{"formula": "ordered Mg0.25Cd0.75S", "sg": "P3m1, No. 156", "case": "uniaxial strain ε = +3% along [0001]", "xc": "HSEsol", "computed Eg [eV]": 2.34}